DFT results

With r²SCAN, we obtain for V4Zn5 (I4/mmm) a net magnetic moment of 0.00 μB per atom. With r²SCAN, we obtain for TmCu3Ni4O12 (Im-3) (remark: 4f moments left out) a net magnetic moment of 0.20 μB per atom. Calculations on tetragonal Tl2MnGeTe4 (I-42m) with r2SCAN+rVV10 yield a net magnetic moment of 0.00 μB per atom. With r2SCAN+U, we obtain for monoclinic ZnCrO(AsO4) (C2/c) a net magnetic moment of 0.00 μB per atom. Calculations on monoclinic Li4Y3VO8 (C2) with r2SCAN+U yield a net magnetic moment of 0.00 μB per atom. Calculations on orthorhombic SrV10O15 (Cmce) with r2SCAN+U (remark: the magnetic order is undecided) yield a net magnetic moment of 0.00 μB per atom. Calculations on layered lithium chromium oxide (R-3m) with HSE yield a net magnetic moment of 0.00 μB per atom. With r²SCAN, we obtain for orthorhombic Ba2ZnSe3 (Pnma) a net magnetic moment of 0.00 μB per atom. With r²SCAN, we obtain for cubic DyThNi4 (F-43m) (remark: 4f moments left out) a net magnetic moment of 0.00 μB per atom. Calculations on triclinic CaAs3 (P-1) with r²SCAN yield a net magnetic moment of 0.00 μB per atom. Calculations on monoclinic Be3(PO4)2·2H2O (C2/c) with r2SCAN+rVV10 yield a net magnetic moment of 0.00 μB per atom. With r2SCAN+rVV10, we obtain for monoclinic KMgPO4·H2O (Pc) a net magnetic moment of 0.00 μB per atom. Calculations on monoclinic Ca4AsCl5 (C2/m) with r²SCAN yield a net magnetic moment of 0.00 μB per atom. With r2SCAN+U, we obtain for rhombohedral SrBiFeTiO6 (R3) a net magnetic moment of 0.00 μB per atom. Calculations on rhombohedral Li3Al2 (R-3m) with r²SCAN yield a net magnetic moment of 0.00 μB per atom. With r2SCAN+rVV10, we obtain for monoclinic NbTe4Br (C2/c) a net magnetic moment of 0.00 μB per atom.